GaReO5 (Pnma); r2SCAN; density: 3.69 g/cm³; energy above competing phases: 129 meV/atom; cohesive energy: 5.21 eV/atom
Ni3Os2Al6 (Immm); r2SCAN; density: 8.16 g/cm³; energy above competing phases: 55 meV/atom; cohesive energy: 5.29 eV/atom; states at Fermi level: 0.28 per eV per atom